Simulation summary

Q: What does DFT-r2SCAN give for Ti$_{2}$Ir$_{2}$PdCuAl$_{2}$ [#115]?
A: The real part of the dielectric function at 633 nm is 4.0 and the Im(ε) at 633 nm is 20.

Task: estimate the DFT-r2SCAN result for SrAu$_{4}$Ga$_{8}$Si [#99].
Answer: real part of the dielectric function at 633 nm -4.3 and Im(ε) at 633 nm 22

Q: What does r2SCAN+U+rVV10 give for Rb3VCl7 [P4/mbm]?
A: The magnetic moment on the vanadium atom is 0.96 μB.

Q: What does r2SCAN+rVV10 give for Bi$_{2}$CuHfS$_{5}$ [#36]?
A: The magnitude of the Hf quadrupole coupling constant is 344 MHz and the highest pure quadrupole resonance frequency of hafnium is 67.4 MHz.